DFT results

DFT (r2SCAN) run on N on O's site in amorphous In-Ga-Zn oxide (In:Ga:Zn = 5:1:3), at an O site originally bonded to Ga at 1.85 Å, Zn at 1.94 Å, Zn at 1.95 Å, Fermi level at the conduction band minimum, against ½N2 and ½O2 (remark: a learned potential made the glass; not checked against measurements, and a related check on crystals missed; a single hole may be bound too weakly; one site in one model) finished: formation energy in charge state 0 = 4.24 eV
CCSD(T)//ωB97X-D3(BJ) run on gas-phase reaction of TiF4 with (CH3)2NNH2 to form Ti(CH3N(CH3)NH)F3 by proton transfer and HF elimination (remark: the same calculation in ωB97M-V missed its lab check on activation energies; the saddle lies below the separated products; its basis overbinds saddles with such heavy atoms, so the barrier is probably too low) finished: singlet TS enthalpy relative to isolated reactants (T = 298 K) = 8.0 kJ/mol
RPBE run on B2 NiAl (Pm-3m), Mn on Al's site (remark: not checked against measurements) finished: elastic dipole P, with Pij = P δij (positive for expansion of the host) = 0.7 eV
DFT (r2SCAN) run on cubic BAs (F-43m), Fe on B's site, charge +1 finished: Fe self-force constant (same in all directions) = 21.3 eV/Å²
r2SCAN+rVV10 run on a free-standing (101) film of 6 cation layers cut from tetragonal (P42/nmc) HfO2, indexed on a 3.6 × 3.6 × 5.2 Å cell, 1×2 cell, bare (remark: not checked against measurements; it may have no barrier to the lower form; only metastable; the k-mesh can miss a band edge) finished: EA (bulk band edge, mean of both faces) = 2.41 eV
transition-state theory on optB88-vdW//r2SCAN+rVV10 run on bare Ru(0001) surface, tricarbonyl(2,3-dimethylbutadiene)ruthenium adsorbed on a full inhibitor layer of butylphosphonic acid (bound by BuPO3H2 → PC4H10O3* + ½ H2; 5.7 per nm²), less one molecule per cell,, 1.57 nm² supercell (remark: not checked against measurements; the reference layer relaxed to a lower form; with estimated vibrations) finished: log10 of the rate constant for non-dissociative desorption in s⁻¹ at 150 °C = 12.3
rev-vdW-DF2 run on Ru3 on S-deficient monolayer MoS2 (freestanding, one S vacancy per 16 top S sites), unreacted with the surface (remark: the same calculation in r2SCAN+rVV10 missed its lab check) finished: energy of the heaped or upright form less the flat-lying form = 1.10 eV
HSE06 ΔSCF on r2SCAN+rVV10 geometries run on bare AlN(10-10), Ru atom (bonded to 5 C, and to 2 N and 2 Al of the surface) of intact adsorbed RuCp2, coverage 1.08 per nm² (remark: not checked against measurements; partly dissociated, with a bond stretched by over 18%; less sure for a transition metal in a compound) finished: core-level Ru 3d5/2 binding-energy shift (relative to Ru bonded to 10 C in gaseous RuCp2) = 0.53 eV
hybrid DFT (HSE06) run on an N vacancy near the interface of Si3N4 on the polar faces of GaN, 3.3 Å into the GaN from interface 2, the N face, (000-1), of GaN against Si3N4, at a site bonded to 4 Ga (remark: one site in one model; a metastable level; this method missed its lab check) finished: vertical transition level relative to the valence band maximum of GaN, q = +2 → +1 = 1.58 eV, relaxation energy after the vertical transition from charge +2 to +1 = 0.95 eV, ΔQ (+2/+1) = 3.5 amu^½ Å
ωB97M-V//ωB97X-D3(BJ) run on gas-phase dissociation InMe(hfac)⁻ → In(hfac)⁻ + CH3, hfac: hexafluoroacetylacetonato (remark: not checked against measurements) finished: reaction energy for dissociation at 0 K = 1.46 eV
LAK run on interstitial N in a stack of monoclinic HfO2(010) between Mo(110) electrodes, 1.4 Å from the electrode's outer plane at interface 1, 9.4×10¹³ per cm² (remark: one site in one model; only its sign was checked against measurements) finished: shift in electron barrier height (positive if the EWF increases) = 0.08 eV
transition-state theory on optB88-vdW//r2SCAN+rVV10 (no better than guessing on published processes) run on bare Mo(110) versus amorphous SiO2 with 4.1 OH per nm², initial uptake of MoCl5 after the inhibitor p-toluidine (100 Pa; a full layer wherever it stays), precursor at 10 Pa (remark: r2SCAN+rVV10 missed its lab check on sticking probabilities; first steps on ideal surfaces, not a film's selectivity; one patch of a glass that a learned potential made; the slab has a lower form; this approach missed its lab check on selectivity; uptake on Mo(110) may be too high; uptake on SiO2 may be too low) finished: base-10 logarithm of the uptake rate on Mo(110) relative to SiO2 at 250 °C = 0.0, base-10 logarithm of the uptake rate on Mo(110) relative to SiO2 at 400 °C = 0.4, base-10 logarithm of the uptake rate on Mo(110) relative to SiO2 at 550 °C = 0.2
B3LYP-D4/C-PCM with 12 explicit outer waters run on [Cu(C2H4NO2)(OH)(H2O)2] (solvent: water), square pyramidal, doublet, ligand bound by 1 amine N and 1 carboxyl O; ligand, in any protonation state: glycinate finished: mean Cu–O_carboxyl distance = 2.005 Å, average Cu–N(amine) bond length = 2.019 Å, ⟨r(Cu–OOH)⟩ = 1.943 Å, mean Cu–O(water) bond distance = 2.194 Å, nHB donated to outer-shell waters = 6, number of H-bonds accepted by the solute from the outer waters = 6
r2SCAN+rVV10 run on NF3 adsorbed on amorphous Al2O3 with 7.2 F per nm², coverage 0.90 per nm², intact (remark: partly dissociated, with a bond stretched by over 18%; one small patch, and a learned potential made the glass; the surface is metastable, as it has a lower form; at best metastable, as a reacted form is lower in r2SCAN+rVV10) finished: surface deformation energy = 0.34 eV, deformation energy of the adsorbate = 0.59 eV, interaction energy of adsorbate and substrate frozen in their adsorbed geometries = -1.50 eV, dispersion component of the adsorption energy from the nonlocal correlation functional = -0.17 eV, ΔZPE of adsorption = 0.03 eV, highest-frequency harmonic mode of the adsorbate = 1120 1/cm
transition-state theory on rev-vdW-DF2//r2SCAN+rVV10 run on a-TiO2 with an OH site density of 4.1 sites/nm², reaction O-H* + Hf(NMe2)4 → O-Hf(NMe2)3* + HNMe2 (Hf(NMe2)4 = tetrakis(dimethylamido)hafnium) at a full inhibitor layer of trimethoxy(propyl)silane (bound by Si(nPr)(OMe)3 + H* → SiC5H13O2* + CH4O; 2.0 per nm²), surface cell area 1.46 nm², p = 10 Pa (remark: not checked against measurements; from a constrained structure, not a true saddle; one patch of a glass that a learned potential made; other bonds change too; the top may be a constrained point on the way into the layer; with estimated vibrations) finished: log10 of the net rate per site in s⁻¹ at 150 °C, for this reaction in the absence of competing ones = -5.8, log10 of the net rate per site in s⁻¹ at 250 °C, for this reaction in the absence of competing ones = -5.9, log10 of the net rate per site in s⁻¹ at 350 °C, for this reaction in the absence of competing ones = -5.9
transition-state theory on r2SCAN+rVV10 (no better than guessing on published processes) run on Si(100)-(2×1), with one H on each dimer atom versus amorphous SiO2 with 4.1 OH per nm², initial uptake of MoCl5 after the inhibitor (dimethylamino)trimethylsilane (100 Pa; a full layer wherever it stays), precursor at 10 Pa (remark: this method missed its lab check on sticking probabilities; first steps on ideal surfaces, not a film's selectivity; one patch of a glass that a learned potential made; the slab has a lower form; this approach missed its lab check on selectivity) finished: log10 uptake selectivity (rate on H-terminated Si over rate on SiO2) at 250 °C = 11.3
ωB97M-V//ωB97X-D3(BJ) run on the gas-phase dissociation nBuNH2⁺ → NH2CH2CH2 + C2H5⁺, parent molecule: butylamine (remark: not checked against measurements) finished: reaction energy for dissociation at 0 K = 3.17 eV
LDA on r2SCAN geometries run on BeTe (F-43m), (111) nanotwin three interplanar spacings thick, both interfaces combined finished: change in electron potential energy across the fault in the direction of the cation face = -0.051 eV
r2SCAN with a full core hole run on InGaZnO4 in a low-density amorphous state at 5.24 g/cm³, O atom (neighbours Ga at 1.87 Å (which has 4 O), Ga at 1.94 Å (5 O), Zn at 1.99 Å (4 O)), quenched structure 2, no defects, broadening of 1 eV, energy axis shifted so the ZnO peak matches experiment (remark: not checked against measurements; a learned potential made the glass) finished: σ_peak (O K-edge absorption, 1st of 4 peaks) = 0.93 Mb, O K-edge absorption cross section at the 2nd of 4 peaks = 0.77 Mb, O K-edge NEXAFS cross section at the 3rd of 4 maxima = 0.90 Mb, maximum cross-section of the 4th of 4 peaks in the O K-edge absorption spectrum = 0.41 Mb
r2SCAN+rVV10 run on Ca-substituted polar orthorhombic ZrO2 with Ca on 3.12% of cation sites and 1.56% of the O sites vacant to compensate it, (001) film, 0% biaxial strain, one Zr31CaO63 SQS (remark: not checked against measurements) finished: ⟨ε^S⟩, static relative permittivity = 25.0, static relative permittivity εr along the film normal at constant strain = 27.6, direction-averaged optical permittivity = 4.99, static relative permittivity εr along the long axis a at constant strain = 21.3, static relative permittivity εr along the b axis at constant strain = 26.2, low-frequency dielectric constant along [001], the polar axis, at constant strain = 27.6
ωB97X-D3(BJ) run on transition state of the gas-phase abstraction Ru(cymene)(chd) + H → Ru(cyclo[C(C(CH3)2)CHCHC(CH3)CHCH])(chd) + H2, doublet path; chd: 1,3-cyclohexadiene, cymene: p-cymene finished: magnitude of the imaginary wavenumber = 1257 1/cm, Hirshfeld group charge Q of the atoms originating from the first reactant = 0.03 e, excess of spin-up over spin-down electrons on the first reactant's atoms = 0.54
r2SCAN ΔSCF on r2SCAN+rVV10 geometries run on bare Rh(111), surface Rh atom (bonded to 9 Rh, and to Se of the adsorbate; 0.1 Å above the adsorbate-free surface's top heavy atom) beside reacted H2Se (split into Se (on Rh) and 2 × H (on Rh)), coverage 1.01 per nm² (remark: its lab check passed, but had no case like this; other products may be lower) finished: Rh 3d5/2 binding energy (referenced to the Fermi level, calibrated to one measured line) = 307.09 eV, ΔBE(Rh 3d5/2) vs. the substrate peak = -0.13 eV, initial-state Rh 3d5/2 chemical shift referenced to the substrate signal = -0.28 eV, screening component of the substrate-referenced rhodium 3d5/2 binding-energy shift = 0.15 eV
DFT (r2SCAN) run on C (Fd-3m), complex of substitutional N and substitutional Ge, in the q = -1 charge state (remark: such values missed their lab check) finished: mean initial-state C 1s binding energy shift of 2 atoms at 1.9 Å from the defect centre, relative to the pristine crystal = -0.17 eV, initial-state C 1s core-level shift ΔEB with respect to the perfect crystal for the atom at 2.1 Å from the defect centre = -1.98 eV, initial-state C 1s core-level shift ΔEB with respect to the perfect crystal for the atom at 2.2 Å from the defect centre = -3.88 eV, mean initial-state C 1s binding energy shift of 2 atoms at 2.3 Å from the defect centre, relative to the pristine crystal = -1.67 eV, mean initial-state C 1s binding energy shift of 2 atoms at 2.5 Å from the defect centre, relative to the pristine crystal = -0.84 eV, mean initial-state C 1s binding energy shift of 2 atoms at 2.6 Å from the defect centre, relative to the pristine crystal = -0.51 eV
TASK on r2SCAN geometries run on heavily iodine-doped β-Ga2O3 (C2/m) with dopants occupying 2.78% of the oxygen sites (1.6×10²¹ atoms/cm³), periodic array of neutral dopants, site beside 3 Ga (1 of them tetrahedral), at the undoped r2SCAN lattice, no spin-orbit coupling (remark: not checked against measurements; forms that distort the whole host were lower) finished: Fermi level relative to the conduction band minimum of the undoped host at the same electron concentration with a jellium background = 1.288 eV
DFT (r2SCAN) run on amorphous In-Ga-Zn oxide (In:Ga:Zn = 10:1:1), In atom (bonded to 6 O; 3.57 Å from the defect) at an O vacancy (charge 0; the missing O was bonded to 2 In and 1 Ga; nearest metals Ga at 1.8 Å, In at 2.1 Å, In at 2.6 Å, In at 3.1 Å and In at 3.2 Å) (remark: such values missed their lab check, which had only other elements; a learned potential made the glass; it may ionize in a larger cell) finished: ¹¹⁵In quadrupolar coupling constant C_Q = -204 MHz, ηQ = 0.74
ωB97M-V//ωB97X-D3(BJ) run on removal of one neutral iodine atom from SiFBr2I⁺ in vacuum to leave SiFBr2⁺ (remark: not checked against measurements) finished: reaction energy for dissociation at 0 K = 1.04 eV
r2SCAN-D4/SMD//B3LYP-D4 run on breaking of the Si-O bond in a cluster model of SiO2, Si(OH)2F-OSi(OH)3, on reaction with H2SO4 in the aqueous phase, 3 extra explicit H2O, [preassociated etchant] = 1 M, associative mechanism (remark: this method missed its lab check; the change with temperature is unreliable) finished: log10 of the Eyring rate constant per bond (s⁻¹) at 80 °C and 1 M preassociated etchant = 1.0, log10 of the Eyring rate constant per bond (s⁻¹) at 160 °C and 1 M preassociated etchant = 1.1
r2SCAN ΔSCF on r2SCAN+rVV10 geometries run on Ir(111), with a quarter layer of O in fcc hollows (2×2), C atom (bonded to 2 H and 2 C; 2.5 Å above the adsorbate-free surface's top heavy atom) of intact adsorbed Ru(EtCp)2, coverage 0.98 per nm² (remark: not checked against measurements; partly dissociated, with a bond stretched by over 18%) finished: initial-state part of the C 1s shift (relative to C bonded to 2 H and 2 C in gaseous Ru(EtCp)2, after adding the adsorbate-free surface's work function) = 1.48 eV
LAK on r2SCAN geometries run on a-InGaO (In:Ga = 3:1), Ga atom (neighbours O at 1.86, 1.92, 1.94, 1.98 and 2.04 Å; nearest metal In at 3.07 Å; 2.44 Å from the defect) at interstitial H (charge +1; as a hydroxyl; nearest metals Ga at 2.4 Å, In at 2.5 Å, Ga at 2.5 Å, In at 2.5 Å and In at 2.6 Å) (remark: such values missed their lab check; a learned potential made the glass; the structure isn't a minimum in HSE06) finished: ⁷¹Ga quadrupolar coupling constant C_Q = 20.1 MHz, ηQ = 0.84
rev-vdW-DF2//r2SCAN+rVV10 run on a-SiO2 with an OH site density of 4.1 sites/nm², reaction [C5H9O2]* + Mo(CO)6 → [C5H9O2]Mo(CO)5* + CO at a full inhibitor layer of pivalic acid (bound by tBuCOOH + OH* → C5H9O2* + H2O; 2.8 per nm²), 1.45 nm² supercell (remark: not checked against measurements; one patch of a glass that a learned potential made; the slab has a lower form) finished: TS energy relative to separated reactants = 1.00 eV, activation barrier from the adsorbed state = 1.48 eV, energy of the adsorbed products relative to the separated reactants = 0.69 eV, reaction energy from the separated reactants to the separated products = 0.68 eV
transition-state theory on rev-vdW-DF2//r2SCAN+rVV10 run on bare W(110) surface, tetrakis(ethylmethylamido)hafnium adsorbed on a full inhibitor layer of acetic acid (bound by AcOH → C2H3O2* + ½ H2; 7.4 per nm²), less one molecule per cell,, surface cell area 1.48 nm², p = 10 Pa (remark: not checked against measurements; with estimated vibrations) finished: log10 of the equilibrium fractional coverage of the molecular (non-dissociated) precursor state at 250 °C, ignoring its reactions = -12.8
transition-state theory on ωB97M-V//r2SCAN+rVV10 run on a-Si3N4 with an areal density of 4.3 per nm² for NH2 and 4.3 per nm² for NH, bis(ethylcyclopentadienyl)ruthenium adsorbed on a full inhibitor layer of butylamine (bound by BuNH2 → C4H11N*; 1.7 per nm²), 1.16 nm² supercell (remark: not checked against measurements; one patch of a glass that a learned potential made; the reference layer relaxed to a lower form; the slab has a lower form; with estimated vibrations) finished: activation energy for molecular desorption from the Arrhenius equation at 250 °C = 1.18 eV, log10 of the rate constant for non-dissociative desorption in s⁻¹ at 150 °C = 4.2, log10 of the rate constant for non-dissociative desorption in s⁻¹ at 250 °C = 6.9, log10 of the rate constant for non-dissociative desorption in s⁻¹ at 350 °C = 8.7